DFT results

1. YbRu$_{2}$O$_{6}$ (P$\bar{3}$1m, #162): DFT-r2SCAN distance to the next valence band of its spin 0.38 eV
2. Cs$_{2}$LaPaS$_{4}$ (P2/m, #10): r2SCAN+rVV10 nearest neighbours (Pa–S) 2.80 Å, nearest neighbours (La–S) 2.90 Å, nearest neighbours (Cs–S) 3.45 Å
3. NiPt$_{2}$Au (P4/mmm, #123): DFT-r2SCAN plasma frequency 6.71 eV, rms Fermi velocity 6.56 ×10⁵ m/s, resistivity times mean free path 8.27 ×10⁻¹⁶ Ω m², lowest plasma frequency 6.17 eV, highest plasma frequency 6.97 eV, resistivity times mean free path along best axis 7.47 ×10⁻¹⁶ Ω m²
4. KRuTeO6 (P312): DFT-r2SCAN calculated band gap 1.06 eV
5. tetragonal perovskite Bi$_{2}$ZnVO$_{6}$: r2SCAN+U field gradient Vzz (Bi) -29.0 ×10²¹ V/m², field gradient's asymmetry (Bi) 0.54, quadrupole coupling size (Bi) 296 MHz, highest NQR line (Bi) 48.1 MHz, field gradient Vzz (Zn) -6.92 ×10²¹ V/m², field gradient's asymmetry (Zn) 0.00
6. KCuRhF$_{6}$ (Imma, #74): r2SCAN+U quadrupole coupling size (Cu) 147 MHz, highest NQR line (Cu) 73.4 MHz, field gradient Vzz (Rh) 4.80 ×10²¹ V/m², field gradient's asymmetry (Rh) 0.34
7. LaSb$_{3}$ (Pm$\bar{3}$m, #221): r2SCAN+rVV10 reflectance (450 nm) 61 %, reflectance (550 nm) 67 %, reflectance (633 nm) 66 %, reflectance (650 nm) 66 %
8. Cs$_{4}$NaHf$_{3}$H$_{2}$F$_{19}$ (P2$_{1}$/m, #11): r2SCAN shifted to the HSE06 gap refractive index at long wavelengths 1.48, electronic permittivity 2.18, refractive index at 589 nm 1.49, birefringence at long wavelengths 0.016, birefringence at 589 nm 0.017, Abbe number 91